Simulation summary

The neutral carbon vacancy (next to 1 Hf, 4 Nb and 1 Ta) in HfTaNbC3 [P4mm, tetragonal] (48-atom simulation cell) was studied in r²SCAN, where its avg. 1NN radial relaxation around the defect (+ outward, − inward) equals 0.094 angstrom and its maximum host-atom displacement equals 0.104 angstrom.

Within LDA, the neutral ruthenium vacancy in VRuCoSi3 [R3m, rhombohedral] (24-atom simulation cell, with respect to the elemental phases) (remark: doubtful: it includes the strain energy of another functional's geometry) is found to have a formation energy E_f of 1.7 eV.

Within r²SCAN, the (0001) surface of Pu2O3 [P-3m1] (11.7 Å film) is found to have a largest local magnetic moment (spin contribution) of 4.978 Bohr magnetons.

Within r²SCAN, gallium-site lead (site 1 of 5) in In3Ga5Sb8 [P3m1, trigonal] (1/15 substitution) is found to have an a-axis length of 4.467 angstrom, a lattice parameter c of 29.37 angstrom, an average distance from the dopant site to its 4 nearest neighbors of 2.952 angstrom and a per-atom volume change ΔV/V0 of 1.537 %.

TaNi3 [P6_3/mmc, hexagonal] was studied in PBEsol+DMFT, where its largest local d moment surviving at long times in the paramagnet equals 0.000 Bohr magnetons, its max. instantaneous d moment equals 1.035 Bohr magnetons and its quasiparticle mass enhancement factor m*/mb equals 1.175.

Within HSE06, the MgHg4SeTe4 (100) surface [Imm2, orthorhombic] (4.6 Å thick) is found to have an EA of 3.5 eV.

Within HISS, the (100) surface of SrSnS2 [Pmn21] (8.3 Å film) (remark: doubtful: it includes the strain energy of another functional's geometry) is found to have a surface energy of 0.3 J m⁻².

Within optPBE-vdW, a neutral silicon-on-bismuth antisite (site 2 of 2) in La8SiBi5 [I-4, tetragonal] (28-atom simulation cell) is found to have a N(E) within ~0.4 eV of EF of 0.936 states/eV per atom.

Ba2MgF6 [I4/mmm, tetragonal] was studied in PBEsol (remark: doubtful), where its hole effective mass mh* harmonically averaged over directions equals 2.350 m₀.

ZnSiSb2 [I-42d] was studied in r²SCAN, where its theoretical maximum bandgap in the neighbourhood of the Fermi energy equals 0.829 eV and its theoretical HOMO-LUMO energy gap ΔEHL equals 0.829 eV.

Within HSE06, a neutral Pd vacancy (next to 1 Au, 8 Pd and 3 Sb) in Pd6AuSb2 [C2/m] (36-atom cell) is found to have a N(E) within ~0.4 eV of EF of 0.342 states/eV per atom.

Within r²SCAN, Hg5S2Te3 [I-4m2, tetragonal] is found to have an a-axis length of 4.488 angstrom, a lattice parameter c of 31.30 angstrom, a ρ of 7.638 g/cm3, a mean distance to the closest neighbouring atom of 2.700 angstrom and a shortest interatomic distance d_min of 2.621 angstrom.

Nickel-site rhodium in B20 nickel monosilicide [P2_13, cubic] (1/16 substitution) was studied in PET-OMat-S (machine-learned potential), where its substitution energy equals -0.7 eV.

Within HISS, the BaCu2Sb2 (100) surface [P4/nmm, tetragonal] (9.3 Å thick) is found to have a work function φ of 4.1 eV.

The neutral sulfur vacancy (site 4 of 7) in TaW3S7Te [P1, triclinic] (24-atom simulation cell) was studied in r²SCAN+D3(BJ), where its avg. 1NN radial relaxation around the defect (+ outward, − inward) equals -0.081 angstrom and its maximum host-atom displacement equals 0.135 angstrom.

the TiNbMo (11-20) surface [P3m1, trigonal] (4.5 Å thick) was studied in r²SCAN+D3(BJ)-ATM+SOC, where its work function φ equals 4.4 eV.

Within PBEsol, BaCaSnP2 [Cmc2_1, orthorhombic] (remark: doubtful) is found to have a CBM effective mass of 0.30 m₀.

Y3Rh2NiIn3 [P-62m, hexagonal] was studied in r²SCAN+rVV10, where its N(E) within ~0.2 eV of EF equals 0.589 states/eV per atom.

Within r²SCAN, the neutral potassium vacancy in trigonal potassium hexahydridosilicate (54-atom simulation cell, with respect to the elemental phases) is found to have a formation energy E_f of 3.3 eV.

Within r²SCAN+rVV10, the neutral palladium vacancy (site 1 of 2) in Zr2Pd3Te10 [P-1, triclinic] (30-atom simulation cell, with respect to the elemental phases) (remark: doubtful: it includes the strain energy of another functional's geometry) is found to have a formation energy E_f of 1.7 eV.

Within r²SCAN, the neutral palladium vacancy in IrPdCuGa [F-43m, cubic] (32-atom simulation cell) is found to have an avg. 1NN radial relaxation around the defect (+ outward, − inward) of -0.128 angstrom and a maximum host-atom displacement of 0.133 angstrom.

Within MACE-MPA-0 (machine-learned potential), MgNi2Cu3 [R-3m, rhombohedral] is found to have a softest optical mode frequency at q = 0 (negative if unstable) of 91.66 1/cm.

V5Cu [P2/m, monoclinic] was studied in PBEsol (remark: doubtful: it relaxed to a cell whose proportions differ from the given one's by over 8%), where its N(E) within ~0.4 eV of EF equals 1.201 states/eV per atom, its Hill-averaged shear modulus GH equals 56.59 GPa, its isotropic Young's modulus in the Voigt–Reuss–Hill (VRH) scheme equals 154.7 GPa, its Poisson's ratio (Voigt–Reuss–Hill average) equals 0.366, its longitudinal acoustic velocity (polycrystalline average) equals 6.215 km s⁻¹ and its shear sound speed (polycrystalline) equals 2.853 km s⁻¹.

Silicon-site vanadium in hexagonal tungsten silicide [P6_222, hexagonal] (1/18 substitution) was studied in mBEEF (remark: doubtful: it includes the strain energy of another functional's geometry), where its substitution energy equals 0.7 eV.